First-principles data

1. Y4TeS2 [R-3m]: r2SCAN+rVV10 magnetic moment per atom 0.03 Bohr magnetons per atom
2. WCr3 [Fm-3m]: DFT (r2SCAN) magnetic moment per atom 0.01 Bohr magnetons per atom